{"compound": "Mg₃Cu₃In", "space_group": "R3̄m", "method": "HISS", "remark": "doubtful", "N(E) within ~0.2 eV of E_F [states/eV per atom]": 0.301}
{"compound": "Mg₂Zr₂Li", "space_group": "I4/mmm", "method": "OFR2", "N(E) within ~0.2 eV of E_F [states/eV per atom]": 0.904}
{"compound": "ReWSe₂Te₂", "space_group": "P3m1", "method": "DFT-LDA", "N(E) within ~0.2 eV of E_F [states/eV per atom]": 0.638, "maximum site-projected spin moment [μ_B]": 0.000}
{"compound": "RhPdO2", "space_group": "R-3m", "method": "AM05", "N(E) within ~0.2 eV of E_F [states/eV per atom]": 0.188, "mean Fermi speed [10⁵ m/s]": 4.705}
{"compound": "SrPt₂Hg₃", "space_group": "P6/mmm", "method": "GGA-PBEsol", "N(E) within ~0.2 eV of E_F [states/eV per atom]": 0.408, "Voigt–Reuss–Hill shear modulus [GPa]": 27.03, "Young's modulus (Voigt–Reuss–Hill average) [GPa]": 73.99, "elastic constant C11 [GPa]": 106.9, "elastic constant C12 [GPa]": 67.16, "elastic constant C13 [GPa]": 94.13}
{"compound": "Nb₂Pd", "space_group": "Fmmm", "system": "under biaxial strain of -0.5% in the (100) plane", "method": "HSE12s", "N(E) within ~0.2 eV of E_F [states/eV per atom]": 0.566, "mean Fermi speed [10⁵ m/s]": 6.036, "elastic strain energy [meV/atom]": 0.414, "avg. in-plane stress (+ = tension) [GPa]": -0.776}
{"compound": "YPt₃Ga₄", "space_group": "P4/mmm", "method": "r²SCAN+SOC", "N(E) within ~0.2 eV of E_F [states/eV per atom]": 0.452}
{"compound": "TiMo2Pt", "space_group": "P42/mmc", "method": "HSE06 hybrid DFT", "N(E) within ~0.2 eV of E_F [states/eV per atom]": 1.055}
{"compound": "BaRhAl₂", "space_group": "R3̄m", "method": "MS2", "N(E) within ~0.2 eV of E_F [states/eV per atom]": 0.735, "mean Fermi speed [10⁵ m/s]": 4.930}
{"compound": "V₅Al", "space_group": "Cmmm", "method": "DFT-LDA", "N(E) within ~0.2 eV of E_F [states/eV per atom]": 1.035}
{"compound": "Ti₄CdC₂P", "space_group": "P6̄m2", "system": "at the lattice parameters of Ti₄InC₂P", "method": "HISS", "N(E) within ~0.2 eV of E_F [states/eV per atom]": 0.395}
{"compound": "BaLaZn₂Ge₂", "space_group": "P3̄m1", "system": "at the lattice parameters of BaLaZn₂Si₂", "method": "rMS-RPBEl", "N(E) within ~0.2 eV of E_F [states/eV per atom]": 0.512}
{"compound": "Fe₂CrCSn", "space_group": "P4/mmm", "system": "+3% strain applied along the [001] axis", "method": "r2SCAN meta-GGA", "N(E) within ~0.2 eV of E_F [states/eV per atom]": 0.682, "spin polarisation in the vicinity of the Fermi level [%]": -10.27, "maximum site-projected spin moment [μ_B]": 2.504, "tension-positive uniaxial stress [GPa]": 5.731}
{"compound": "VPt₃", "space_group": "Pm3̄m", "system": "under uniaxial strain of +3% in the [001] direction, other dimensions fixed", "method": "GGA-PBEsol", "N(E) within ~0.2 eV of E_F [states/eV per atom]": 1.121, "mean Fermi speed [10⁵ m/s]": 2.396, "spin polarisation in the vicinity of the Fermi level [%]": 74.56, "maximum site-projected spin moment [μ_B]": 1.455, "elastic strain energy [meV/atom]": 15.38, "tension-positive uniaxial stress [GPa]": 10.92, "observed": "unstrained VPt3 (phase not stated): ordered moment = 1 μB (for V, 1.7 K, atomically ordered)"}
{"compound": "TiPdAl", "space_group": "P6₃/mmc", "system": "under biaxial strain of +1% in the (0001) plane", "method": "WC", "N(E) within ~0.2 eV of E_F [states/eV per atom]": 0.715}
{"compound": "TaWMoP₃", "space_group": "R3", "method": "HISS+SOC", "N(E) within ~0.2 eV of E_F [states/eV per atom]": 0.377}